DFT results

Formula; System; Functional; Remark; Result
Si(111), with one OH on each top Si atom; "band of the bend of OH bonded to Si (mixed with the motion of the slab's own bonds; Si-O stretch of OH bonded to Si; 9 modes per cell), 1.2 nm² cell"; PBEsol; "not checked against measurements; an idealized termination; rough, from few k-points"; IR band intensity per simulation cell (sum over both field directions parallel to the surface) 790 km/mol
(101) surface of α-cristobalite SiO2 with 4.9 Q³ silanols/nm²; "band of the bend of OH bonded to Si (mixed with the Si-O stretch of OH bonded to Si; motion of the slab's own bonds; the lower in wavenumber of 2 such; one mode per cell) at the reacting site after the step O-SiMe3* + Sn(NMe2)4 → O-Sn(NMe2)3* + SiMe3(NMe2) (earlier: SiMe3(NMe2) binds at O-H and loses NMe2 as HNMe2), cell covering 1.6 square nanometres"; r²SCAN+rVV10; "not checked against measurements; the product may have lower forms"; IR intensity per cell with the field normal to the surface 14 km/mol
bare MgO(100); "band of the C-H stretch of CH3 bonded to N (the highest in wavenumber of 3 such; 2 modes per cell) at the reacting site after the step SiMe3(NMe2) → SiMe3* + NMe2*, 1.4 nm² cell"; HSE06-D3(BJ); "not checked against measurements; the product may have lower forms"; IR intensity per cell with the field normal to the surface 5.5 km/mol
clean Ru(0001); "band of the antisymmetric stretch of H bonded to Ru and Si (mixed with the symmetric stretch of H bonded to Ru and Si; 2 modes per cell) at the reacting site after the step SiH3(NiPr2) → SiH3* + NiPr2*, cell covering 1.0 square nanometres"; PBEsol; "not checked against measurements; the product may have lower forms"; IR intensity per cell with the field normal to the surface 2.3 km/mol
dimerized Ge(100)-(2×1) slab with one Ge–SH and one Ge–H bond per dimer (all Ge–SH on the same side of the row); band of the S-H stretch of SH bonded to Ge (one mode per cell), cell covering 1.3 square nanometres; PBEsol; "not checked against measurements; rough, from few k-points"; IR band intensity per simulation cell (sum over both field directions parallel to the surface) 42 km/mol
bare GaN(10-10); "band of the umbrella of CH3 bonded to N (mixed with the antisymmetric deformation of CH3 bonded to N; 7 modes per cell) at the reacting site after the step Hf(NMe2)4 → Hf(NMe2)3* + NMe2*, 1.0 nm² cell"; rev-vdW-DF2; "not checked against measurements; the product may have lower forms"; IR intensity per cell with the field normal to the surface 1.0 km/mol
bare Mo(110); band of the antisymmetric deformation of CH3 bonded to Si (2 modes per cell) at the reacting site before the step Cl* + SiMe3* → SiMe3Cl (earlier: SiMe3Cl dissociates at its bond to Cl), 1.1 nm² cell; PBEsol; not checked against measurements; IR intensity per cell with the field normal to the surface 0.7 km/mol
OH-terminated α-Al2O3(0001) with 15.3 bridging OH nm⁻²; "band of the bend of OH bonded to two Al (mixed with the symmetric N-C stretch of CH3 bonded to N; rock of CH3 bonded to N; the higher in wavenumber of 2 such; one mode per cell) at the reacting site before the step O-H* + O-SiMe2(NMe2)* → (O)2SiMe2* + HNMe2 (earlier: SiMe2(NMe2)2 binds at O-H and loses NMe2 as HNMe2), cell covering 1.4 square nanometres"; PBEsol; not checked against measurements; IR intensity per cell with the field normal to the surface 0.1 km/mol
uncovered AlN(10-10); "band of the antisymmetric Al-N stretch of N bonded to three Al and Si (mixed with the Si-C stretch of CH3 bonded to Al and Si; the lower in wavenumber of 2 such; one mode per cell) at the reacting site after the step SiMe3(NMe2) → SiMe3* + NMe2*, cell covering 0.9 square nanometres"; PBEsol; "not checked against measurements; the product may have lower forms"; IR intensity per cell with the field normal to the surface 1.4 km/mol
p(2×2)-O on Ir(111) at a quarter monolayer in fcc hollows; "band of the C-C stretch of CH bonded to two C and Ru (mixed with the bend of CH bonded to two C and Ru; the 2nd highest in wavenumber of 4 such; 5 modes per cell) at the reacting site after the step Ru(EtCp)2 → C14H17Ru* + H* (Ru(EtCp)2 dissociates at a C-H bond of an ethyl's CH3), cell covering 1.0 square nanometres"; rev-vdW-DF2; "not checked against measurements; the product may have lower forms"; IR intensity per cell with the field normal to the surface 1.0 km/mol
clean Al(111); band of the Al-Cl stretch of Cl bonded to Al and Mo (3 modes per cell) at the reacting site after the step MoOCl4 → MoOCl3* + Cl*, cell covering 1.1 square nanometres; PBEsol; "not checked against measurements; the product may have lower forms"; IR intensity per cell with the field normal to the surface 11 km/mol
hydroxylated monoclinic HfO2(-111), with 2.3 terminal OH and 2.3 bridging OH per nm²; "band of the antisymmetric Hf-O stretch of O bonded to three Hf (mixed with the antisymmetric Hf-O stretch of O bonded to two Hf; skeletal bend at Hf bonded to seven O; one mode per cell) at the reacting site after the step O-H* + O-Hf(OH)3* → (O)2Hf(OH)2* + H2O (earlier: HfCl4 binds at O-H and loses Cl as HCl, then H2O replaces the grafted group's Cl with OH, releasing HCl (three times)), 1.3 nm² cell"; r²SCAN+rVV10; "not checked against measurements; the product may have lower forms"; IR intensity per cell with the field normal to the surface 170 km/mol
β-Si3N4(0001) with NH2 and NH coverages of 6.0 and 6.0 nm⁻²; "band of the wag of NH2 bonded to Hf and Si (mixed with the skeletal bend at Si bonded to four N; the lower in wavenumber of 2 such; one mode per cell) at the reacting site after the step N-HfCl(NH2)2* + NH3 → N-Hf(NH2)3* + HCl (earlier: HfCl4 binds at N-H and loses Cl as HCl, then NH3 replaces the grafted group's Cl with NH2, releasing HCl (twice)), cell covering 1.5 square nanometres"; r²SCAN+rVV10; "not checked against measurements; the product may have lower forms; less sure, as it couples to atoms that were held"; IR intensity per cell with the field normal to the surface 0.0 km/mol
hydroxylated (0001) surface of wurtzite ZnO with 5.6 bridging OH groups per nm²; band of the O-H stretch of weakly hydrogen-bonded OH bonded to three Zn (one mode per cell) at the reacting site after the step O-H* + SiMe3(NMe2) → O-SiMe3* + HNMe2, cell covering 1.1 square nanometres; PBEsol; "not checked against measurements; the slab has an unscreened polarization field; the product may have lower forms; rough, from few k-points"; IR band intensity per simulation cell (sum over both field directions parallel to the surface) 41 km/mol
OH-terminated amorphous InGaZnO4 (6.9 OH nm⁻²); "band of the bend of OH bonded to Ga and In (mixed with the bend of OH bonded to two Zn; the 3rd highest in wavenumber of 3 such; 2 modes per cell) at the reacting site before the step O-H* + O-SiH2(NEt2)* → (O)2SiH2* + HNEt2 (earlier: SiH2(NEt2)2 binds at O-H and loses NEt2 as HNEt2), cell covering 1.2 square nanometres"; PBEsol; "not checked against measurements; one small patch, and a learned potential made the glass"; IR intensity per cell with the field normal to the surface 14 km/mol
uncovered InP(110); band of the symmetric C-H stretch of CH3 bonded to Si (3 modes per cell) at the reacting site after the step SiMe3(NMe2) → SiMe3* + NMe2*, cell covering 1.5 square nanometres; r²SCAN+rVV10; "not checked against measurements; the product may have lower forms"; IR intensity per cell with the field normal to the surface 2.8 km/mol